Computed values

amorphous Ta2O5 with 4.7 OH per nm², MoCl5 adsorbed on a full inhibitor layer of butanethiol (bound by BuSH + OH* → C4H9S* + H2O; 3.1 per nm²), less one molecule per cell,, 1.27 nm² cell by r2SCAN+rVV10 (remark: one patch of a glass that a learned potential made; the slab has a lower form) → nearest-neighbour distance from the molecule's Mo to inhibitor S 2.46 Å, shortest distance from the molecule's Cl to the surface's Ta 2.47 Å, vertical distance of the precursor's Mo above the undisturbed layer's highest heavy atom -1.6 Å, q_Bader of the adsorbed molecule -0.45 e